tetragonal AuI (space group P42/ncm) by HSE06 hybrid DFT → computed E_g 2.37 eV